With PET-OMat-S (machine-learned potential), we obtain for Pb4GeSe2Te3 (I4mm) a lowest optical phonon at the zone centre (negative if imaginary) of -99.99 cm⁻¹. Calculations on CuPt-ordered Ga2PAs (R3m) with DFT (r2SCAN) yield a lowest optical phonon at the zone centre (negative if imaginary) of 75.86 cm⁻¹. With SevenNet-0 (machine-learned potential), we obtain for BaCuMnS3 (P21/m) a lowest optical phonon at the zone centre (negative if imaginary) of 41.90 cm⁻¹. With MACE-MPA-0 (machine-learned potential), we obtain for SiGe$_5$ (P2$_1$/m) a lowest optical phonon at the zone centre (negative if imaginary) of 67.44 cm⁻¹. With PET-OMat-S (machine-learned potential), we obtain for Ag$_2$Ir$_5$ (I4/mmm) a lowest optical phonon at the zone centre (negative if imaginary) of 56.60 cm⁻¹. With PET-OMat-S (machine-learned potential), we obtain for Ru$_4$Rh$_3$ (I4/mmm) a lowest optical phonon at the zone centre (negative if imaginary) of 90.54 cm⁻¹. With PET-MAD-S 1.6 (machine-learned potential), we obtain for Rb$_2$Se$_5$ (C2/m) a lowest optical phonon at the zone centre (negative if imaginary) of 44.38 cm⁻¹. With vdW-DF3-opt2, we obtain for CO$_2$ (Pbcn) a lowest optical phonon at the zone centre (negative if imaginary) of -34.98 cm⁻¹. Calculations on Cd$_5$MgSSe$_5$ (P3m1) with PET-MAD-S 1.6 (machine-learned potential) yield a lowest optical phonon at the zone centre (negative if imaginary) of 23.41 cm⁻¹. Calculations on LiB (P63/mmc) with MACE-MPA-0 (machine-learned potential) yield a lowest optical phonon at the zone centre (negative if imaginary) of 125.7 cm⁻¹. Calculations on GeSi11 (P31m) with GFN1-xTB (tight binding) yield a lowest optical phonon at the zone centre (negative if imaginary) of 83.99 cm⁻¹. Calculations on Na$_2$LiCa$_6$N$_3$Te$_3$ (C2/m) with PET-OMat-S (machine-learned potential) yield a lowest optical phonon at the zone centre (negative if imaginary) of 62.44 cm⁻¹. With PET-MAD-S 1.6+D3(BJ) (machine-learned potential), we obtain for C$_{12}$H$_{16}$Cl$_4$N$_2$O$_6$Pt (P-1) (4 GPa) a lowest optical phonon at the zone centre (negative if imaginary) of 64.91 cm⁻¹. With PET-MAD-S 1.6 (machine-learned potential), we obtain for NiTl$_2$F$_6$ (P-3m1) a lowest optical phonon at the zone centre (negative if imaginary) of 50.56 cm⁻¹. With PET-OMat-S (machine-learned potential), we obtain for Hf2Co3NiSi4 (P-4m2) a lowest optical phonon at the zone centre (negative if imaginary) of 87.77 cm⁻¹. With PET-OMat-S (machine-learned potential), we obtain for Hf$_2$Ti$_4$AuSb (Pm) a lowest optical phonon at the zone centre (negative if imaginary) of 85.23 cm⁻¹. Calculations on HfMnCoPt (Pmmm) with DFT (PBEsol) yield a lowest optical phonon at the zone centre (negative if imaginary) of 114.8 cm⁻¹. Calculations on Nb$_2$V$_2$C$_3$ (C2/m) with DFT (PBEsol) yield a lowest optical phonon at the zone centre (negative if imaginary) of 194.6 cm⁻¹. With MACE-MPA-0 (machine-learned potential), we obtain for LaCuGe (P-6m2) (+0.75% biaxial strain in the (0001) plane) a lowest optical phonon at the zone centre (negative if imaginary) of 91.90 cm⁻¹. Calculations on LuAlCl$_6$ (C2) with PET-OMAD-S+D3(BJ) (machine-learned potential) yield a lowest optical phonon at the zone centre (negative if imaginary) of 47.57 cm⁻¹. With SevenNet-0 (machine-learned potential), we obtain for Ca$_3$GeO$_5$ (I4/mcm) a lowest optical phonon at the zone centre (negative if imaginary) of -159.6 cm⁻¹. Calculations on Cs$_4$Au$_2$PAs (Amm2) with DFT (PBEsol) yield a lowest optical phonon at the zone centre (negative if imaginary) of 32.89 cm⁻¹. With MACE-MPA-0 (machine-learned potential), we obtain for Mo$_2$CrRhN (P4/mmm) a lowest optical phonon at the zone centre (negative if imaginary) of 56.97 cm⁻¹. Calculations on CTe$_2$ (Cmce) (6 GPa) with r2SCAN+D3(BJ) yield a lowest optical phonon at the zone centre (negative if imaginary) of -55.26 cm⁻¹.